{"formula": "4H-carborundum", "sg": "P63mc", "case": "iron dopant on a silicon site (Fe_{Si}), 4H polytype, hexagonal silicon site, q = -1, 5 unpaired spins, without phonon-carrier scattering, defect density 1e20 cm⁻³, orientation-averaged", "xc": "PBEsol (partly with r²SCAN force constants) + T-matrix and Boltzmann transport", "remark": "the same calculation in r2SCAN missed its lab check on dopants that give free carriers; the defect's scattering is probably a little low; leaves out scattering by the defect's spin or reorientation", "LTC at room temperature with a 20 nm boundary MFP [W m⁻¹ K⁻¹]": 24.6, "LTC at room temperature with a 100 nm boundary MFP [W m⁻¹ K⁻¹]": 52.7, "LTC at room temperature with a 1000 nm boundary MFP [W m⁻¹ K⁻¹]": 103}
{"formula": "zinc-blende Ge0.5Si0.5", "case": "fluorine interstitial (F_{i}), modeled as ordered, q = -1 defects at 1E20/cm³, no phonon scattering by electrons or holes", "xc": "HSE06 (partly with r²SCAN force constants) + T-matrix and Boltzmann transport", "remark": "the same calculation in r2SCAN missed its lab check on dopants that give free carriers; the real, disordered material conducts heat much less well", "LTC at room temperature with a 20 nm boundary MFP [W m⁻¹ K⁻¹]": 9.42, "LTC at room temperature with a 100 nm boundary MFP [W m⁻¹ K⁻¹]": 22.8, "LTC at room temperature with a 1000 nm boundary MFP [W m⁻¹ K⁻¹]": 49.4}
{"formula": "zinc-blende GaAs", "sg": "F-43m", "case": "interstitial Na, charge +1, no free-carrier scattering", "xc": "HSE06 (partly with r²SCAN force constants) + T-matrix and Boltzmann transport", "remark": "the same calculation in r2SCAN missed its lab check on dopants that give free carriers; the defect's scattering is probably a little low", "κ_lat(300 K) at a defect concentration of 1×10¹⁷ cm⁻³ [W m⁻¹ K⁻¹]": 46.2, "lattice component of the thermal conductivity at room temperature with 1 × 10¹⁸ defects per cm³ [W m⁻¹ K⁻¹]": 46.0, "κ_L at room temperature with 1 × 10¹⁹ defects/cm³ [W m⁻¹ K⁻¹]": 44.1, "lattice thermal conductivity κ_L (300 K, 1e20 defects/cm³) [W m⁻¹ K⁻¹]": 34.3, "phonon thermal conductivity at room temperature and a defect density of 1 × 10²¹ cm⁻³ [W m⁻¹ K⁻¹]": 18.4}
{"formula": "wurtzite beryllium monoxide", "sg": "P63mc", "case": "hafnium dopant on a beryllium site (Hf_{Be}), charge state +2, free-carrier scattering neglected, directionally averaged", "xc": "HSE06 (partly with r²SCAN force constants) + T-matrix and Boltzmann transport", "remark": "the same calculation in r2SCAN missed its lab check on dopants that give free carriers; the defect's scattering is probably a little low; rough, as a distortion around the defect is nearly unstable", "κ_lat(300 K) at a defect concentration of 1×10¹⁷ cm⁻³ [W m⁻¹ K⁻¹]": 380, "lattice component of the thermal conductivity at room temperature with 1 × 10¹⁸ defects per cm³ [W m⁻¹ K⁻¹]": 366, "κ_L at room temperature with 1 × 10¹⁹ defects/cm³ [W m⁻¹ K⁻¹]": 298, "lattice thermal conductivity κ_L (300 K, 1e20 defects/cm³) [W m⁻¹ K⁻¹]": 127, "phonon thermal conductivity at room temperature and a defect density of 1 × 10²¹ cm⁻³ [W m⁻¹ K⁻¹]": 24.7}
{"formula": "α-gallium sesquioxide", "case": "lithium interstitial (Li_{i}), +1 charge state, 1 × 10²⁰ defects per cm³, excluding scattering by free carriers, isotropic average", "xc": "PBEsol (partly with r²SCAN force constants) + T-matrix and Boltzmann transport", "remark": "the same calculation in r2SCAN missed its lab check on dopants that give free carriers; the defect's scattering is probably a little low", "LTC at room temperature with a 20 nm boundary MFP [W m⁻¹ K⁻¹]": 5.37, "LTC at room temperature with a 100 nm boundary MFP [W m⁻¹ K⁻¹]": 8.18, "LTC at room temperature with a 1000 nm boundary MFP [W m⁻¹ K⁻¹]": 12.0}
{"formula": "cubic diamond (carbon)", "case": "copper at a substitutional site (Cu_{C}), charge state 0, 3 unpaired spins", "xc": "PBEsol (partly with r²SCAN force constants) + T-matrix and Boltzmann transport", "remark": "the same calculation in r2SCAN missed its lab check; leaves out scattering by the defect's spin or reorientation; rough, as it's largely extrapolated to long waves; from a small supercell, whose images affect the defect strongly", "phonon thermal conductivity at room temperature and a defect density of 1 × 10²¹ cm⁻³ [W m⁻¹ K⁻¹]": 170}
{"formula": "rutile tin(IV) oxide", "case": "sodium dopant on a tin site (Na_{Sn}), -3 charge state, 1 × 10²⁰ defects per cm³, excluding scattering by free carriers, isotropic average", "xc": "PBEsol (partly with r²SCAN force constants) + T-matrix and Boltzmann transport", "remark": "the same calculation in r2SCAN missed its lab check on dopants that give free carriers; the defect's scattering is probably a little low; the change in the bonds probably reaches beyond the atoms calculated", "κ_lat at room temperature with the defect modeled as a pure force-constant perturbation [W m⁻¹ K⁻¹]": 25.1}
{"formula": "zinc-blende aluminum monophosphide", "sg": "F-43m", "case": "oxygen dopant on a phosphorus site (O_{P}), off-centre O configuration, q = -1, n_def = 1 × 10^20 cm^-3, phonon–electron scattering omitted", "xc": "r²SCAN + T-matrix and Boltzmann transport", "remark": "this method missed its lab check on dopants that give free carriers", "lattice thermal conductivity at room temperature with defect scattering from the mass difference only [W m⁻¹ K⁻¹]": 94.6}
{"formula": "wurtzite aluminium nitride", "case": "gold dopant on an aluminum site (Au_{Al}), 1 × 10^20 defects per cm^3, each with charge +1 and 3 unpaired electrons, no scattering by free carriers, mean over crystal directions", "xc": "r²SCAN + T-matrix and Boltzmann transport", "remark": "this method missed its lab check on dopants that give free carriers; the defect's scattering is probably a little low; leaves out scattering by the defect's spin or reorientation", "LTC at room temperature with a 20 nm boundary MFP [W m⁻¹ K⁻¹]": 28.7, "LTC at room temperature with a 100 nm boundary MFP [W m⁻¹ K⁻¹]": 59.4, "LTC at room temperature with a 1000 nm boundary MFP [W m⁻¹ K⁻¹]": 89.1}
{"formula": "rhombohedral IGZO", "sg": "R3m", "case": "tungsten dopant on a zinc site (W_{Zn}), modeled as ordered, 1 x 10^20 defects per cm^3 of charge +4, ignoring phonon scattering by free carriers, mean over all directions", "xc": "HSE06 (partly with r²SCAN force constants) + T-matrix and Boltzmann transport", "remark": "the same calculation in r2SCAN missed its lab check on dopants that give free carriers; the defect's scattering is probably a little low; the real, disordered material conducts heat much less well", "LTC at room temperature with a 20 nm boundary MFP [W m⁻¹ K⁻¹]": 4.08, "LTC at room temperature with a 100 nm boundary MFP [W m⁻¹ K⁻¹]": 6.14, "LTC at room temperature with a 1000 nm boundary MFP [W m⁻¹ K⁻¹]": 9.96}
{"formula": "diamond-cubic germanium", "case": "silicon interstitial (Si_{i}), net charge +2 per defect, number density 1 x 10^20/cm^3, scattering by free charge carriers excluded", "xc": "PBEsol (partly with r²SCAN force constants) + T-matrix and Boltzmann transport", "remark": "the same calculation in r2SCAN missed its lab check on dopants that give free carriers; from a small supercell, whose images affect the defect strongly; the host's gap nearly or wholly closes in this functional", "κ_lat at room temperature with defect-induced IFC changes alone (defect mass set to zero) [W m⁻¹ K⁻¹]": 37.9}
{"formula": "monoclinic HfO2", "sg": "P21/c", "case": "F on O's site, threefold O site, charge +1, no free-carrier scattering, 1e20 defects/cm³, averaged over directions", "xc": "HSE06 (partly with r²SCAN force constants) + T-matrix and Boltzmann transport", "remark": "the same calculation in r2SCAN missed its lab check on dopants that give free carriers; the defect's scattering is probably a little low; the host's anharmonic force constants fit less well than usual", "LTC at room temperature with a 20 nm boundary MFP [W m⁻¹ K⁻¹]": 5.18, "LTC at room temperature with a 100 nm boundary MFP [W m⁻¹ K⁻¹]": 8.07, "LTC at room temperature with a 1000 nm boundary MFP [W m⁻¹ K⁻¹]": 11.2}